DFT results

cobalt monosilicide (P213), freestanding 1.1-nm-thick (100)-oriented thin film, 20 atomic layers, both faces Co/Si-terminated and cut 0.87 Å above the next Co/Si layer, with 5.2 H atoms/nm² adsorbed in an ordered layer on the top face, 300 K, current along the less conductive in-plane <100> axis by RPBE on rescaled r²SCAN geometries (remark: not checked against measurements; functionals differ widely on its moments) => ballistic conductance per width 3.42 G₀/nm, ballistic conductance per cross-sectional area 0.238 ×10¹⁵ S/m², ratio to the bulk's ballistic conductance per area 3.16, ratio to the bulk's conductivity (at the same constant relaxation time) 2.38, share of the ballistic conductance in the majority spin channel 53 %, ratio to the clean film's ballistic conductance (along the same crystal direction) 0.857
PtAl (P213), freestanding 0.56-nm-thick (111)-oriented thin film, 8 atomic layers, unlike faces with the top one Pt-terminated and cut 0.87 Å above the next Al layer, 300 K, current along [1-21] by RPBE on rescaled r²SCAN geometries (remark: not checked against measurements) => ballistic conductance per width (Fermi level shifted by -0.2 eV) 3.54 G₀/nm, ballistic conductance per width (Fermi level shifted by -0.1 eV) 3.83 G₀/nm, ballistic conductance per width (Fermi level shifted by +0.1 eV) 2.41 G₀/nm, ballistic conductance per width (Fermi level shifted by +0.2 eV) 2.59 G₀/nm